Relaxed structures from a DFT study of a Si dangling bond (backed by three O) near the interface of SiO2 on Si(111) (model 2)

They can include metastable forms and reference structures, such as a clean host or a free molecule. Learned potentials proposed many of the starting structures, and made any amorphous part.

A reaction's end (H5O84Si183, net moment 1 μB), relaxed in r2SCAN:
272
Lattice="11.5491 0 0 0 13.3358 0 0.6041 -0.0856 30.1759" pbc="T T T"
Si 4.115 13.331 0.739
Si 2.172 3.236 0.792
Si 4 6.658 0.828
Si 5.967 9.881 0.84
Si 0.044 0.01 0.861
Si 9.83 3.307 0.917
Si 0.189 6.849 0.889
Si 6.02 3.291 0.975
Si 7.861 6.612 1.011
Si 2.001 9.962 0.963
Si 7.829 0.003 1.131
Si 9.938 9.925 1.056
Si 2.066 5.517 1.517
Si 2.088 12.258 1.464
Si 9.856 5.563 1.625
Si 3.994 8.868 1.627
Si 0.214 2.209 1.653
Si 4.075 2.172 1.668
Si 5.907 5.525 1.693
Si 7.914 8.854 1.696
Si 5.912 12.121 1.682
Si 7.924 2.236 1.836
Si 9.776 12.171 1.758
Si 0.217 8.88 2.059
Si 2.093 5.517 3.936
Si 2.101 12.223 3.902
Si 0.2 2.2 4.022
Si 4.042 2.178 4.028
Si 5.929 5.535 4.045
Si 9.833 5.541 4.008
Si 4.022 8.871 4.005
Si 5.923 12.163 4.04
Si 7.893 8.873 4.055
Si 9.798 12.19 4.096
Si 7.893 2.217 4.15
Si 0.197 8.863 4.323
Si 2.112 1.07 4.804
Si 5.951 1.061 4.833
Si 0.191 4.42 4.808
Si 4.005 4.412 4.8
Si 7.884 4.46 4.838
Si 5.946 7.764 4.814
Si 3.983 11.092 4.799
Si 7.861 11.085 4.846
Si 9.828 1.088 4.854
Si 2.149 7.707 4.854
Si 9.779 7.731 4.894
Si 0.207 11.14 4.862
Si 2.115 1.068 7.176
Si 5.952 1.069 7.188
Si 9.821 1.083 7.206
Si 0.195 4.414 7.173
Si 4.021 4.416 7.17
Si 7.884 4.443 7.194
Si 2.137 7.728 7.202
Si 9.789 7.738 7.236
Si 5.951 7.762 7.179
Si 0.201 11.121 7.208
Si 4.015 11.093 7.165
Si 7.876 11.088 7.192
Si 5.954 3.303 7.948
Si 0.191 -0.014 8.013
Si 2.11 3.289 7.965
Si 9.808 3.312 7.963
Si 0.191 6.633 7.968
Si 4.045 6.631 7.99
Si 7.855 6.649 8.011
Si 2.109 9.97 7.96
Si 5.943 9.986 7.96
Si 9.812 9.986 7.96
Si 4.031 13.302 7.995
Si 7.88 13.307 7.978
Si 2.119 3.28 10.328
Si 5.962 3.301 10.313
Si 9.812 3.303 10.32
Si 4.034 6.648 10.341
Si 11.743 6.634 10.321
Si 2.117 9.985 10.309
Si 5.963 9.99 10.319
Si 9.817 9.986 10.317
Si 7.877 13.302 10.336
Si 11.735 -0.027 10.363
Si 7.86 6.647 10.36
Si 4.045 13.303 10.365
Si 4.052 2.194 11.145
Si 7.885 2.187 11.111
Si 11.729 2.192 11.129
Si 2.114 5.502 11.095
Si 5.931 5.514 11.119
Si 9.803 5.53 11.081
Si 4.038 8.893 11.102
Si 7.888 8.885 11.109
Si 11.744 8.869 11.082
Si 2.112 12.195 11.136
Si 9.795 12.201 11.134
Si 5.965 12.188 11.172
Si 2.113 5.487 13.444
Si 9.801 5.528 13.421
Si 11.763 8.874 13.426
Si 4.076 2.195 13.518
Si 7.895 2.184 13.472
Si 11.729 2.182 13.485
Si 5.909 5.517 13.465
Si 4.045 8.925 13.453
Si 7.906 8.881 13.465
Si 2.109 12.203 13.495
Si 9.785 12.203 13.497
Si 5.979 12.177 13.556
Si 2.15 7.726 14.138
Si 2.129 1.097 14.249
Si 7.858 4.428 14.175
Si 11.707 4.407 14.214
Si 5.952 7.765 14.163
Si 9.845 7.752 14.181
Si 11.711 11.093 14.243
Si 6.001 1.066 14.331
Si 9.805 1.085 14.321
Si 4.005 4.406 14.352
Si 4.013 11.134 14.367
Si 7.91 11.062 14.377
Si 7.817 4.46 16.497
Si 2.205 7.696 16.453
Si 9.92 7.725 16.512
Si 5.968 7.787 16.484
Si 2.146 1.11 16.599
Si 11.674 4.399 16.553
Si 11.701 11.091 16.592
Si 6.071 1.061 16.709
Si 9.799 1.087 16.711
Si 3.983 4.387 16.758
Si 7.955 10.998 16.779
Si 3.995 11.182 16.775
Si 7.92 6.702 17.182
Si 2.039 9.887 17.243
Si 11.853 6.605 17.276
Si 11.785 -0.004 17.373
Si 5.981 3.311 17.412
Si 9.683 3.38 17.364
Si 4.119 6.663 17.396
Si 5.919 9.967 17.367
Si 1.964 3.29 17.452
Si 9.914 9.838 17.526
Si 4.081 0.163 17.555
Si 7.954 13.206 17.602
O 7.901 6.793 18.815
O 1.672 9.517 18.825
H 6.103 3.363 18.899
O 11.878 0.075 19.022
O 9.421 3.62 18.984
O 4.25 6.85 19.039
O 4.17 0.669 19.144
O 1.647 3.21 19.077
Si 0.554 6.662 19.606
Si 5.572 9.766 19.654
Si 10.175 9.115 19.821
Si 8.255 -0.055 19.991
O 3.983 9.813 19.975
O 2.121 11.73 19.981
O 10.976 7.723 20.078
Si 2.401 10.134 20.145
O 9.088 1.297 20.165
O 1.973 7.189 20.215
Si 7.606 7.612 20.156
O 6.186 8.371 20.2
O 11.873 5.184 20.263
Si 1.168 12.988 20.331
Si 9.53 2.814 20.381
Si 0.839 3.643 20.416
O 8.684 8.799 20.384
Si 3.496 6.71 20.461
O 6.27 10.979 20.467
Si 3.807 0.703 20.732
O 9.124 12.104 20.719
O 11.095 2.751 20.768
O 10.884 10.225 20.775
O 6.886 0.092 20.87
O 2.193 0.776 20.867
O 3.542 5.146 20.865
O 7.598 6.457 21.267
Si 5.946 12.232 21.427
O 4.394 12.662 21.353
O 8.581 3.457 21.514
Si 10.431 11.587 21.524
O 11.645 12.651 21.478
O 4.458 1.891 21.622
O 1.817 3.416 21.686
O 4.094 7.478 21.75
Si 2.847 4.54 22.197
H 1.822 9.236 22.72
O 1.886 5.695 22.851
Si 7.594 6.471 22.87
Si 7.938 3.465 23.002
O 5.075 9.504 23.015
O 6.247 11.887 22.968
Si 4.885 2.551 23.052
O 6.501 2.715 23.052
O 4.021 3.945 23.142
Si 4.826 7.907 23.117
O 10.204 11.302 23.091
O 8.933 7.248 23.305
O 6.242 7.179 23.373
H 1.601 9.158 23.429
O 7.637 4.98 23.451
O 11.047 4.572 23.654
Si 0.687 5.654 23.936
Si 5.913 10.595 23.87
O 9.057 2.865 24.03
O 11.455 7.08 24.165
O 7.34 9.948 24.255
O 4.496 1.706 24.377
O 3.93 7.551 24.424
Si 10.473 3.398 24.639
Si 9.899 7.407 24.576
Si 10.669 11.587 24.615
O 11.608 2.26 24.693
O 11.331 13.049 24.777
O 11.787 10.533 25.147
O 5.012 11.037 25.131
O 9.604 8.874 25.167
O 2.244 0.779 25.268
O 1.467 5.126 25.256
Si 0.629 0.941 25.421
Si 8.448 9.978 25.417
O 9.285 11.374 25.467
Si 3.691 1.372 25.745
O 9.427 6.384 25.733
Si 3.919 7.53 26.043
O 10.255 3.975 26.158
O 2.592 10.755 26.22
Si 4.173 10.52 26.419
O 2.419 7.193 26.55
O 4.614 0.375 26.637
O 4.413 8.943 26.635
Si 1.028 10.548 26.56
O 3.423 2.668 26.684
Si 1.59 5.816 26.71
O 4.907 6.414 26.66
Si 10.176 5.456 26.814
O 7.567 9.732 26.758
O 11.884 1.031 27.009
O 11.623 6.069 27.179
O 0.738 9.194 27.415
O 12.048 11.784 27.446
O 6.969 12.77 27.567
O 2.341 4.832 27.725
O 4.732 11.336 27.693
O 9.742 13.08 27.659
Si 5.343 12.836 27.795
Si 11.341 13.154 27.927
Si 3.401 3.637 27.969
Si 5.314 5.867 28.125
O 4.876 4.301 28.18
O 9.353 5.508 28.204
O 6.894 6.082 28.295
Si 7.871 9.583 28.339
Si 8.387 12.547 28.355
O 8.645 8.148 28.459
O 8.643 10.968 28.722
Si 8.316 6.59 28.881
H 9.845 3.728 28.986
Si 0.786 8.945 29.013
O 4.969 0.052 29.276
O 2.93 2.901 29.33
O 4.577 6.65 29.342
O 11.796 0.054 29.446
O 10.408 3.092 29.447
O 6.598 9.557 29.354
O 0.787 7.375 29.497
O 2.171 9.641 29.546
O 11.022 9.682 29.646
O 8.266 0.095 29.687
H 6.738 3.163 29.667

A reaction's end (H5O84Si183, net moment 1 μB), relaxed in r2SCAN:
272
Lattice="11.5491 0 0 0 13.3358 0 0.6041 -0.0856 30.1759" pbc="T T T"
Si 4.105 0.009 0.761
Si 2.161 3.248 0.81
Si 3.989 6.669 0.842
Si 0.036 0.018 0.873
Si 9.818 3.317 0.931
Si 0.177 6.862 0.9
Si 5.958 9.894 0.852
Si 6.007 3.302 0.992
Si 7.85 6.623 1.025
Si 1.991 9.974 0.973
Si 9.928 9.939 1.067
Si 7.819 0.017 1.15
Si 2.054 5.53 1.531
Si 2.078 12.269 1.481
Si 9.845 5.574 1.638
Si 3.983 8.881 1.638
Si 0.201 2.219 1.664
Si 4.063 2.185 1.688
Si 5.895 5.537 1.708
Si 7.904 8.867 1.709
Si 5.902 12.133 1.697
Si 9.766 12.183 1.772
Si 7.912 2.249 1.853
Si 0.206 8.893 2.07
Si 2.09 12.235 3.919
Si 0.187 2.212 4.034
Si 4.03 2.191 4.048
Si 2.081 5.529 3.951
Si 9.82 5.553 4.022
Si 4.011 8.883 4.018
Si 5.917 5.548 4.06
Si 7.881 8.884 4.07
Si 5.912 12.175 4.056
Si 9.787 12.203 4.111
Si 7.88 2.229 4.168
Si 0.185 8.875 4.335
Si 2.099 1.083 4.818
Si 5.94 1.072 4.849
Si 0.179 4.432 4.82
Si 3.993 4.425 4.814
Si 5.934 7.776 4.827
Si 3.972 11.103 4.814
Si 9.816 1.1 4.868
Si 7.872 4.473 4.853
Si 2.138 7.719 4.866
Si 9.768 7.742 4.907
Si 7.85 11.096 4.86
Si 0.197 11.151 4.877
Si 2.103 1.078 7.189
Si 5.941 1.079 7.205
Si 9.811 1.094 7.221
Si 0.184 4.425 7.185
Si 4.011 4.427 7.184
Si 7.873 4.455 7.209
Si 2.126 7.739 7.215
Si 5.94 7.773 7.193
Si 0.191 11.131 7.223
Si 4.005 11.104 7.18
Si 7.865 11.098 7.206
Si 9.778 7.749 7.25
Si 0.181 -0.004 8.025
Si 4.02 -0.024 8.007
Si 7.872 -0.02 7.991
Si 2.099 3.298 7.974
Si 5.944 3.313 7.959
Si 9.798 3.323 7.974
Si 0.181 6.643 7.979
Si 4.035 6.642 8.001
Si 7.845 6.66 8.023
Si 2.101 9.98 7.972
Si 5.934 9.997 7.971
Si 9.802 9.996 7.971
Si 7.874 -0.029 10.35
Si 2.113 3.287 10.336
Si 5.957 3.308 10.323
Si 9.805 3.31 10.33
Si 11.737 6.643 10.333
Si 2.113 9.992 10.322
Si 5.958 9.999 10.329
Si 9.81 9.995 10.328
Si 4.038 -0.025 10.376
Si 11.73 -0.021 10.375
Si 4.028 6.656 10.353
Si 7.854 6.655 10.372
Si 4.048 2.202 11.147
Si 7.88 2.192 11.114
Si 11.725 2.198 11.132
Si 2.109 5.507 11.097
Si 5.927 5.52 11.126
Si 9.799 5.536 11.086
Si 4.037 8.899 11.109
Si 7.883 8.892 11.116
Si 11.739 8.878 11.084
Si 2.108 12.2 11.143
Si 9.794 12.206 11.145
Si 5.961 12.196 11.175
Si 2.111 5.487 13.445
Si 9.798 5.529 13.426
Si 11.757 8.884 13.428
Si 4.076 2.199 13.52
Si 7.894 2.184 13.473
Si 11.728 2.181 13.487
Si 5.908 5.522 13.473
Si 4.048 8.931 13.462
Si 7.902 8.887 13.473
Si 2.109 12.205 13.504
Si 9.79 12.205 13.51
Si 5.98 12.184 13.558
Si 2.145 7.731 14.111
Si 2.133 1.099 14.241
Si 7.858 4.425 14.171
Si 11.708 4.405 14.205
Si 5.954 7.766 14.173
Si 9.844 7.753 14.171
Si 6.002 1.069 14.325
Si 9.808 1.088 14.32
Si 11.719 11.095 14.26
Si 4.008 4.408 14.351
Si 4.019 11.138 14.365
Si 7.912 11.067 14.372
Si 2.212 7.711 16.422
Si 11.678 4.372 16.544
Si 7.819 4.452 16.491
Si 9.903 7.729 16.504
Si 5.975 7.791 16.5
Si 2.155 1.105 16.588
Si 11.716 11.093 16.618
Si 6.076 1.061 16.702
Si 9.807 1.09 16.707
Si 3.989 4.382 16.758
Si 7.961 11.007 16.772
Si 4.005 11.189 16.772
Si 11.859 6.597 17.206
Si 7.92 6.684 17.184
Si 2.06 9.884 17.248
Si 11.793 0.006 17.376
Si 1.977 3.278 17.442
Si 5.989 3.308 17.415
Si 9.684 3.377 17.365
Si 4.105 6.664 17.36
Si 5.93 9.977 17.367
Si 9.917 9.839 17.519
Si 4.089 0.169 17.552
Si 7.963 13.213 17.597
O 7.921 6.755 18.828
H 6.114 3.359 18.903
O 1.769 9.481 18.857
O 11.89 0.111 19.031
O 9.443 3.63 18.994
O 4.125 6.896 19.032
O 4.167 0.678 19.147
O 1.664 3.191 19.079
Si 0.448 6.606 19.524
Si 5.62 9.784 19.655
Si 10.16 9.128 19.807
Si 8.263 -0.052 19.98
O 2.124 11.757 19.979
O 11.014 7.742 20.098
O 4.043 9.863 20.052
Si 2.478 10.204 20.115
O 9.092 1.301 20.177
Si 7.605 7.586 20.152
O 6.181 8.348 20.176
O 11.91 5.171 20.253
Si 1.17 13.016 20.336
Si 9.532 2.817 20.384
Si 0.854 3.606 20.41
O 1.923 7.204 20.378
O 8.691 8.764 20.395
Si 3.574 6.702 20.503
O 6.336 10.96 20.507
Si 3.823 0.696 20.734
O 9.134 12.109 20.716
O 11.099 2.75 20.783
O 10.876 10.217 20.78
O 6.898 0.095 20.872
O 2.209 0.778 20.895
O 3.528 5.151 20.872
H 1.695 7.976 20.936
O 7.57 6.446 21.279
O 4.413 12.644 21.333
H 1.954 9.629 21.373
Si 5.971 12.23 21.435
O 8.592 3.467 21.524
Si 10.433 11.59 21.526
O 11.657 12.643 21.479
O 4.473 1.876 21.639
O 1.825 3.41 21.689
O 4.087 7.505 21.786
Si 2.844 4.527 22.218
O 1.886 5.695 22.853
Si 7.598 6.467 22.882
Si 7.949 3.465 23.012
O 5.088 9.52 23.036
O 6.245 11.911 22.987
Si 4.898 2.543 23.065
O 6.512 2.715 23.06
O 4.036 3.947 23.137
O 10.213 11.302 23.092
Si 4.846 7.93 23.164
O 8.939 7.249 23.296
O 6.245 7.177 23.393
O 7.641 4.98 23.465
O 11.056 4.575 23.668
Si 5.923 10.62 23.894
O 9.067 2.867 24.04
Si 0.689 5.659 23.953
O 11.463 7.095 24.139
O 7.349 9.968 24.266
O 4.5 1.718 24.395
O 3.922 7.575 24.443
Si 9.905 7.413 24.572
Si 10.686 11.588 24.617
O 11.618 2.263 24.699
Si 10.48 3.398 24.656
O 11.346 13.052 24.769
O 11.809 10.529 25.131
O 5.013 11.05 25.15
O 9.606 8.877 25.162
O 2.25 0.784 25.277
O 1.482 5.15 25.265
Si 0.635 0.941 25.43
Si 8.459 9.987 25.431
O 9.306 11.377 25.473
O 9.442 6.379 25.718
Si 3.692 1.382 25.766
Si 3.917 7.546 26.072
O 10.261 3.978 26.17
O 2.594 10.758 26.232
Si 4.174 10.535 26.443
O 2.415 7.213 26.567
Si 1.027 10.549 26.563
O 4.616 0.386 26.652
O 3.416 2.68 26.695
Si 1.592 5.832 26.729
O 4.902 6.422 26.669
O 4.423 8.957 26.65
Si 10.175 5.463 26.824
O 7.577 9.743 26.767
O 11.88 1.034 27.014
O 11.62 6.081 27.179
O 0.728 9.202 27.422
O 12.032 11.792 27.426
O 6.966 12.782 27.582
O 2.341 4.844 27.736
O 4.729 11.352 27.712
O 9.734 13.093 27.667
Si 5.342 12.852 27.82
Si 11.333 13.158 27.936
Si 3.399 3.646 27.987
Si 5.312 5.876 28.14
O 4.876 4.309 28.183
O 9.344 5.524 28.203
O 6.891 6.097 28.296
Si 7.872 9.595 28.354
Si 8.384 12.561 28.373
O 8.644 8.159 28.464
O 8.643 10.981 28.73
Si 8.31 6.603 28.897
H 9.813 3.718 29.001
Si 0.775 8.958 29.027
O 4.962 0.07 29.293
O 2.925 2.913 29.343
O 4.57 6.658 29.35
O 11.799 0.046 29.449
O 6.595 9.571 29.361
O 10.397 3.1 29.457
O 0.776 7.386 29.503
O 2.16 9.656 29.552
O 8.264 0.109 29.702
H 6.723 3.173 29.683
O 11.01 9.697 29.653

A reaction's end (H5O84Si183, net moment 1 μB), relaxed in r2SCAN:
272
Lattice="11.5491 0 0 0 13.3358 0 0.6041 -0.0856 30.1759" pbc="T T T"
Si 4.11 13.332 0.747
Si 2.167 3.238 0.798
Si 3.994 6.659 0.831
Si 5.962 9.882 0.845
Si 0.039 0.009 0.864
Si 9.823 3.308 0.924
Si 0.183 6.852 0.893
Si 6.013 3.291 0.983
Si 7.855 6.613 1.014
Si 1.995 9.963 0.967
Si 7.823 0.005 1.139
Si 9.932 9.927 1.06
Si 2.06 5.519 1.522
Si 2.082 12.259 1.471
Si 9.85 5.565 1.63
Si 3.988 8.869 1.631
Si 0.208 2.209 1.656
Si 4.068 2.174 1.676
Si 5.9 5.527 1.698
Si 7.908 8.855 1.701
Si 5.907 12.121 1.69
Si 7.918 2.237 1.844
Si 9.77 12.172 1.764
Si 0.211 8.882 2.064
Si 2.086 5.518 3.942
Si 2.095 12.224 3.91
Si 0.193 2.201 4.027
Si 4.035 2.179 4.036
Si 9.826 5.543 4.014
Si 4.016 8.872 4.011
Si 5.917 12.163 4.048
Si 5.922 5.537 4.05
Si 7.887 8.874 4.061
Si 9.791 12.192 4.102
Si 7.886 2.218 4.159
Si 0.19 8.864 4.329
Si 2.105 1.071 4.812
Si 5.944 1.062 4.841
Si 0.184 4.421 4.814
Si 3.998 4.414 4.807
Si 7.877 4.462 4.845
Si 5.939 7.765 4.82
Si 3.976 11.092 4.807
Si 9.822 1.089 4.861
Si 2.143 7.708 4.861
Si 9.772 7.732 4.901
Si 0.201 11.141 4.87
Si 7.855 11.086 4.854
Si 2.107 1.069 7.185
Si 5.945 1.069 7.197
Si 9.814 1.083 7.214
Si 0.188 4.415 7.18
Si 4.014 4.417 7.177
Si 7.877 4.444 7.201
Si 2.129 7.729 7.209
Si 9.782 7.739 7.244
Si 5.943 7.763 7.186
Si 0.194 11.121 7.216
Si 4.007 11.094 7.173
Si 7.869 11.088 7.201
Si 0.184 -0.013 8.022
Si 2.103 3.29 7.974
Si 5.947 3.304 7.956
Si 9.8 3.313 7.971
Si 0.184 6.634 7.976
Si 4.038 6.633 7.998
Si 7.848 6.651 8.018
Si 2.102 9.971 7.968
Si 5.935 9.987 7.969
Si 9.805 9.987 7.969
Si 4.024 13.302 8.004
Si 7.873 13.307 7.988
Si 2.111 3.282 10.338
Si 5.954 3.301 10.321
Si 9.804 3.303 10.328
Si 11.736 6.635 10.33
Si 2.109 9.985 10.318
Si 5.954 9.991 10.328
Si 9.81 9.987 10.327
Si 7.87 13.302 10.348
Si 11.727 -0.027 10.373
Si 4.026 6.649 10.35
Si 7.853 6.649 10.368
Si 4.037 13.303 10.374
Si 7.877 2.188 11.121
Si 11.721 2.193 11.137
Si 2.106 5.505 11.106
Si 5.924 5.515 11.128
Si 9.795 5.53 11.089
Si 4.029 8.893 11.113
Si 7.88 8.886 11.118
Si 11.737 8.87 11.093
Si 2.103 12.195 11.147
Si 9.789 12.201 11.148
Si 4.044 2.195 11.153
Si 5.957 12.188 11.182
Si 9.793 5.528 13.43
Si 11.756 8.874 13.439
Si 4.068 2.196 13.527
Si 7.887 2.184 13.482
Si 11.721 2.182 13.493
Si 2.106 5.49 13.456
Si 5.901 5.518 13.474
Si 4.035 8.926 13.465
Si 7.898 8.882 13.474
Si 2.1 12.203 13.507
Si 9.779 12.202 13.512
Si 5.97 12.177 13.568
Si 7.849 4.428 14.185
Si 11.699 4.408 14.221
Si 2.142 7.729 14.158
Si 5.943 7.766 14.171
Si 9.836 7.751 14.19
Si 2.121 1.098 14.258
Si 5.992 1.067 14.339
Si 9.797 1.085 14.333
Si 11.706 11.092 14.261
Si 3.997 4.406 14.361
Si 4.003 11.134 14.381
Si 7.901 11.062 14.389
Si 7.807 4.46 16.507
Si 2.194 7.697 16.476
Si 9.907 7.724 16.521
Si 5.958 7.789 16.491
Si 2.136 1.111 16.608
Si 11.666 4.398 16.559
Si 11.694 11.087 16.614
Si 6.06 1.061 16.718
Si 9.791 1.087 16.724
Si 3.975 4.386 16.767
Si 7.942 10.997 16.792
Si 3.982 11.181 16.79
Si 7.908 6.703 17.192
Si 11.838 6.602 17.286
Si 2.03 9.884 17.283
Si 11.778 -0.005 17.386
Si 5.972 3.31 17.421
Si 9.675 3.382 17.373
Si 4.114 6.661 17.407
Si 5.905 9.967 17.381
Si 1.955 3.291 17.461
Si 9.902 9.836 17.536
Si 4.07 0.164 17.565
Si 7.943 13.207 17.611
O 7.885 6.796 18.825
H 6.095 3.361 18.908
O 1.683 9.522 18.868
O 11.88 0.078 19.032
O 9.421 3.63 18.993
O 4.264 6.846 19.049
O 1.637 3.217 19.086
O 4.157 0.675 19.152
Si 0.546 6.658 19.613
Si 5.564 9.777 19.67
Si 10.169 9.116 19.83
Si 8.242 -0.044 19.998
O 3.986 9.831 20.023
O 2.115 11.736 20.015
O 10.986 7.734 20.093
O 9.077 1.307 20.163
O 1.978 7.165 20.202
Si 7.596 7.614 20.168
O 6.181 8.383 20.218
Si 2.409 10.152 20.177
O 11.857 5.185 20.277
Si 1.162 12.994 20.348
Si 9.524 2.821 20.388
Si 0.83 3.645 20.427
O 8.682 8.792 20.399
Si 3.501 6.701 20.466
O 6.274 10.995 20.467
Si 3.799 0.709 20.742
O 9.107 12.117 20.731
O 11.088 2.749 20.779
O 10.866 10.241 20.771
O 6.875 0.109 20.881
O 2.186 0.785 20.883
O 3.553 5.139 20.878
O 7.581 6.457 21.278
H 1.919 9.635 21.448
Si 5.942 12.242 21.434
O 4.389 12.668 21.36
O 8.575 3.463 21.522
Si 10.416 11.598 21.529
O 11.627 12.665 21.487
O 4.454 1.896 21.63
O 1.812 3.42 21.694
O 4.086 7.479 21.757
Si 2.846 4.539 22.206
O 1.886 5.699 22.854
Si 7.584 6.473 22.88
Si 7.934 3.469 23.011
O 5.073 9.507 23.02
O 6.242 11.892 22.974
Si 4.882 2.552 23.062
O 6.498 2.718 23.061
Si 4.82 7.911 23.122
O 10.195 11.303 23.095
O 4.014 3.943 23.158
O 8.925 7.251 23.308
H 2.418 11.681 23.303
O 6.232 7.179 23.388
O 7.631 4.983 23.463
O 11.046 4.575 23.66
Si 0.685 5.66 23.938
Si 5.911 10.599 23.875
O 9.055 2.869 24.037
O 11.454 7.088 24.156
O 7.339 9.955 24.26
O 4.495 1.702 24.385
O 3.914 7.567 24.428
Si 10.472 3.4 24.644
Si 9.898 7.41 24.575
Si 10.671 11.585 24.616
O 11.606 2.26 24.697
O 11.332 13.048 24.778
O 11.795 10.528 25.134
O 5.011 11.039 25.139
O 9.602 8.875 25.169
O 2.241 0.78 25.274
O 1.464 5.136 25.26
Si 0.626 0.941 25.424
Si 8.448 9.98 25.422
O 9.291 11.373 25.476
O 9.431 6.385 25.732
Si 3.688 1.373 25.752
Si 3.912 7.536 26.047
O 10.255 3.976 26.164
O 2.59 10.756 26.227
Si 4.172 10.522 26.427
O 4.608 0.376 26.646
O 2.415 7.198 26.56
O 4.412 8.945 26.643
Si 1.025 10.545 26.556
O 3.42 2.669 26.689
Si 1.587 5.821 26.716
O 4.901 6.417 26.659
Si 10.175 5.459 26.817
O 7.567 9.736 26.763
O 11.879 1.03 27.013
O 11.62 6.072 27.186
O 0.731 9.195 27.417
O 12.036 11.782 27.436
O 6.964 12.773 27.575
O 2.337 4.834 27.729
O 4.729 11.338 27.701
O 9.736 13.084 27.666
Si 5.339 12.838 27.804
Si 11.335 13.152 27.928
Si 3.398 3.64 27.973
Si 5.309 5.871 28.125
O 4.873 4.305 28.181
O 9.347 5.512 28.205
O 6.888 6.089 28.295
Si 7.868 9.586 28.344
Si 8.382 12.55 28.363
O 8.643 8.152 28.464
O 8.639 10.972 28.73
Si 8.311 6.593 28.884
H 9.838 3.727 28.991
Si 0.78 8.949 29.016
O 4.964 0.053 29.284
O 2.928 2.905 29.336
O 4.572 6.652 29.344
O 11.797 0.044 29.447
O 6.594 9.559 29.359
O 10.4 3.092 29.453
O 0.781 7.378 29.502
O 2.164 9.644 29.55
O 8.26 0.098 29.695
H 6.73 3.162 29.674
O 11.016 9.686 29.65
